## Sr₂Au₂In [C2/c]
r2SCAN results
electric field gradient Vzz at Au: 29.9 ×10²¹ V/m²
asymmetry parameter of the electric field gradient at Au: 0.26

## TlCeHgTe₃ [Cmcm]
r²SCAN+rVV10 results
asymmetry parameter of the electric field gradient at Tl: 0.33
electric field gradient Vzz at Hg: -11.5 ×10²¹ V/m²
asymmetry parameter of the electric field gradient at Hg: 0.48
Hg quadrupolar coupling magnitude: 108 MHz
highest ν_NQR(Hg): 56.0 MHz

## VRh₄Pt₂ [C2/m]
r2SCAN results
electric field gradient Vzz at Pt: 2.04 ×10²¹ V/m²
asymmetry parameter of the electric field gradient at Pt: 0.09

## Cr(O₂)F₂ [C2/m]
r²SCAN+rVV10 results
electric field gradient Vzz at Cr: -4.93 ×10²¹ V/m²
asymmetry parameter of the electric field gradient at Cr: 0.37
Cr quadrupolar coupling magnitude: 17.9 MHz
highest ν_NQR(Cr): 9.14 MHz
electric field gradient Vzz at O: 21.6 ×10²¹ V/m²
asymmetry parameter of the electric field gradient at O: 0.72

## K₃ScSi₂O₇ [P6₃/mmc], at 300 K
r2SCAN results
lattice part of the thermal conductivity along c: 2.1 W/m·K

## rubidium chromate [Pnma], holes
r²SCAN with spin–orbit coupling results
remark: The holes are so heavy that they may hop rather than move in bands, which the calculation assumes
largest ratio of power factor to scattering time at 600 K: 7.8 ×10¹⁰ W/(m K² s)
largest ratio of power factor to scattering time at 900 K: 6.6 ×10¹⁰ W/(m K² s)

## θ-Al2O3 [C2/m], Hf on Al's site next to a vacancy of O
HSE06 results
remark: Hf_Al–v_O(+3) is lower with its parts further apart; Hf_Al–v_O(+2) is lower with its parts further apart
metastable (+3/+2) triple donor level above the valence band: 2.94 eV
metastable (+3/+2) triple donor level below the conduction band: 3.64 eV

## YHfTiIr₂ [I4̄m2]
r2SCAN results
electric field gradient Vzz at Ir: -17.1 ×10²¹ V/m²
asymmetry parameter of the electric field gradient at Ir: 0.19

## Pd₂Cu₃Au [P4/mmm], recoil-free γ-ray resonance absorption by gold-197
r2SCAN results
nuclear quadrupole splitting of Au: -0.87 mm/s
electric field gradient Vzz at Au: -8.23 ×10²¹ V/m²
asymmetry parameter of the electric field gradient at Au: 0.00

## Hf₂N₂S [Immm], Nb(Hf)
r²SCAN with HSE06 band edges results
remark: further charges may be stable
(+1/0) donor level above the valence band: 2.21 eV
donor ionization energy (+1/0): 0.99 eV
acceptor ionization energy (0/-1): 2.49 eV
(0/-1) acceptor level below the conduction band: 0.72 eV
(-1/-3) transition level above the valence band: 3.04 eV
(-1/-3) transition level below the conduction band: 0.16 eV

## MgCu₂ [Fd3̄m]
vdW-DF2 results
longitudinal velocity of sound: 4.52 km/s
transverse acoustic velocity: 2.23 km/s
Debye temperature (ΘD): 296 K
observed: Debye temperature 336 K (C15, from elastic constants)

## C12H6N4O2Zn [Pc]
r²SCAN+rVV10 and r²SCAN results
effective mass of the hole polaron: 3.2 m0

## tetragonal YB₄(001)/tetragonal NbP(001)
r²SCAN+rVV10 results
remark: the work of separation and contact potential missed their lab checks
interface separation energy: 2.84 J m⁻²
V_CPD: 0.07 eV

## Ca₂IrGa₂ [C2/c]
r2SCAN results
electric field gradient Vzz at Ir: -10.9 ×10²¹ V/m²
asymmetry parameter of the electric field gradient at Ir: 0.76

## CsEu₂F₇ [C2/m]
r2SCAN results
net magnetic moment μ: 1.2 μB/atom

## Y₂GaGe [P2₁/m]
r2SCAN results
worst-axis resistivity scaling figure of merit ρ0 × λ: 144 ×10⁻¹⁶ Ω m²